1. gas-phase dissociation SiCpCl3⁻ → SiCl3 + Cp⁻: ωB97M-V//ωB97X-D3(BJ) (remark: not checked against measurements) dissociation energy at 0 K 1.84 eV